With PBEsol on HSE06 geometries, we obtain for a hafnium-for-yttrium substitution paired with the hydrogen interstitial in cubic yttrium oxide (charge -1, spin 1/2, on the Y site with 6 O at a mean 2.28 Å, about C1 symmetry, nucleus: Y with 6 O at 2.23 to 2.45 Å, with the most spin) (remark: hardly checked against measurements for such a metal; the orbital term is left out, and may be large; the isotropic part lacks core polarization) an A_iso(⁸⁹Y) of -34.9 MHz and an A_dip(⁸⁹Y) (A∥ = A_iso + 2A_dip) of -3.32 MHz.

With HSE06, we obtain for an yttrium-for-hafnium substitution paired with a vacant oxygen site in orthorhombic HfO2 (hafnium oxide) (space group Pca21, #29) (charge +2, spin 1/2, on the O site with 3 Hf at a mean 2.10 Å, about C1 symmetry, nucleus: Y with 7 O at 2.17 to 2.82 Å, part of the defect, 2.34 Å from the atom with the most spin) (remark: the electron may be partly the host's own; the isotropic part lacks core polarization) an A_iso(⁸⁹Y) of 1.08 MHz and an A_dip(⁸⁹Y) (A∥ = A_iso + 2A_dip) of -0.64 MHz.

Calculations on Ge on Al's site next to Y on Al's site in α-Al2O3 (space group R-3c) (charge 0, spin 1/2, about C3 symmetry, nucleus: Y with 6 O at 2.07 to 2.27 Å, part of the defect, 2.98 Å from the atom with the most spin) with HSE06 (remark: this charge is never the stable one; the isotropic part lacks core polarization) yield an A_iso(⁸⁹Y) of 1.88 MHz and an A_dip(⁸⁹Y) (A∥ = A_iso + 2A_dip) of -0.10 MHz.